{"compound": "Ti2W7", "space_group": "P-3m1, no. 164", "system": "[1-100] axis strained uniaxially by +2.4%", "method": "r2SCAN", "electronic DOS in a window of about ±0.2 eV centered on the Fermi energy [states/eV per atom]": 0.676, "E_strain [meV atom⁻¹]": 5.394, "σ (uniaxial, tension positive) [GPa]": 4.785}
{"compound": "SrIrGaO6", "space_group": "P312", "method": "LDA", "remark": "doubtful: the average over energy may be far from the value at the Fermi level itself, and can even change the other way", "electronic DOS in a window of about ±0.2 eV centered on the Fermi energy [states/eV per atom]": 0.679}
{"compound": "Ru3Ir2Cu2", "space_group": "R-3m, no. 166", "method": "rMS-RPBEl", "electronic DOS in a window of about ±0.2 eV centered on the Fermi energy [states/eV per atom]": 0.841}
{"compound": "Cd8Al", "space_group": "I4/mmm, no. 139", "method": "r2SCAN", "electronic DOS in a window of about ±0.2 eV centered on the Fermi energy [states/eV per atom]": 0.315}
{"compound": "NbRh", "space_group": "Pmma, no. 51", "method": "r2SCAN", "electronic DOS in a window of about ±0.2 eV centered on the Fermi energy [states/eV per atom]": 0.938, "average band velocity magnitude at E_F [10⁵ m/s]": 4.322}
{"compound": "Cr2MoTe6", "space_group": "C2/m, no. 12", "method": "rVV10", "remark": "doubtful", "electronic DOS in a window of about ±0.2 eV centered on the Fermi energy [states/eV per atom]": 0.615, "spin polarization near the Fermi level [%]": 5.62, "maximum spin magnetic moment on a single atom [Bohr magnetons]": 2.474}
{"compound": "Ni2CuSn", "space_group": "Fm-3m", "system": "+3% uniaxial strain along [110], other dimensions held", "method": "r2SCAN", "electronic DOS in a window of about ±0.2 eV centered on the Fermi energy [states/eV per atom]": 0.541, "average band velocity magnitude at E_F [10⁵ m/s]": 6.223, "E_strain [meV atom⁻¹]": 9.013, "σ (uniaxial, tension positive) [GPa]": 7.133}
{"compound": "W5Rh", "space_group": "P4/mmm, no. 123", "method": "PBEsol+SOC", "electronic DOS in a window of about ±0.2 eV centered on the Fermi energy [states/eV per atom]": 1.051}
{"compound": "PdAlSn", "space_group": "R3m", "system": "on the lattice of PdInSn", "method": "MS-PBEl", "electronic DOS in a window of about ±0.2 eV centered on the Fermi energy [states/eV per atom]": 0.478, "average band velocity magnitude at E_F [10⁵ m/s]": 7.045}
{"compound": "SrCoHgGa2", "space_group": "P4/mmm, no. 123", "method": "r2SCAN", "electronic DOS in a window of about ±0.2 eV centered on the Fermi energy [states/eV per atom]": 0.590}
{"compound": "MnIrCoGe", "space_group": "F-43m", "method": "TPSS", "electronic DOS in a window of about ±0.2 eV centered on the Fermi energy [states/eV per atom]": 0.267, "average band velocity magnitude at E_F [10⁵ m/s]": 5.780, "spin polarization near the Fermi level [%]": 97.95, "maximum spin magnetic moment on a single atom [Bohr magnetons]": 3.284}
{"compound": "MnFe2Al3", "space_group": "Cmmm, no. 65", "system": "external pressure of 8 GPa", "method": "WC", "electronic DOS in a window of about ±0.2 eV centered on the Fermi energy [states/eV per atom]": 0.930, "spin polarization near the Fermi level [%]": -67.83, "maximum spin magnetic moment on a single atom [Bohr magnetons]": 2.005}
{"compound": "BAl3AsSb3", "space_group": "P3m1", "method": "PBEsol", "electronic DOS in a window of about ±0.2 eV centered on the Fermi energy [states/eV per atom]": 0.093}
{"compound": "TiCr3C2N2", "space_group": "C2/m", "system": "on the lattice of HfCr3C2N2", "method": "rMS-RPBEl", "electronic DOS in a window of about ±0.2 eV centered on the Fermi energy [states/eV per atom]": 0.434}
{"compound": "Hf3MoN3", "space_group": "R3m, no. 160", "system": "external pressure of 1.5 GPa", "method": "r2SCAN", "electronic DOS in a window of about ±0.2 eV centered on the Fermi energy [states/eV per atom]": 0.663}
{"compound": "CoPtNi2Si4", "space_group": "Pmm2, no. 25", "method": "PBEsol", "remark": "doubtful: the average over energy may be far from the value at the Fermi level itself, and can even change the other way", "electronic DOS in a window of about ±0.2 eV centered on the Fermi energy [states/eV per atom]": 0.223}